DFT results

| Formula | Space group | System | Method | E_surf [J/m2] |
|---|---|---|---|---|
| RbAu | Fm-3m | (311)-oriented surface | r2SCAN | 0.23 |
| C2H6B2F2 | P-1 | (011) surface | r2SCAN+D4 | 0.09 |